Simulation summary

Zr2RuOsFe2Sn2 (P-42m, no. 111) by PET-OMat-S (machine-learned potential) → transverse speed of sound in a polycrystal 2.970 km/s, elastic Debye temperature 388.9 K
Cd4SeS2Te (Cm, no. 8) by PET-OMAD-S+D3(BJ) (machine-learned potential) → transverse speed of sound in a polycrystal 1.592 km/s, elastic Debye temperature 178.7 K
Pd3PtNi6 (Pm, no. 6) by MACE-MPA-0 (machine-learned potential) → transverse speed of sound in a polycrystal 2.400 km/s, elastic Debye temperature 342.5 K
Cd5Se2STe2 (Imm2, no. 44) by Stillinger-Weber (force field) → transverse speed of sound in a polycrystal 2.169 km/s, elastic Debye temperature 232.7 K
Ag2Cd4InGaSe8 (Amm2) by PET-OMat-S (machine-learned potential) → transverse speed of sound in a polycrystal 1.698 km/s, elastic Debye temperature 185.6 K
Na3AgAu2C6 (C2/m, no. 12) by r2SCAN → transverse speed of sound in a polycrystal 2.168 km/s, elastic Debye temperature 274.2 K
Y3Sc3P2As3Sb (Cm, no. 8) by PET-OMat-S (machine-learned potential) → transverse speed of sound in a polycrystal 3.083 km/s, elastic Debye temperature 358.5 K
CrPd2Ag (P4/mmm) by PBEsol → transverse speed of sound in a polycrystal 2.596 km/s, elastic Debye temperature 352.1 K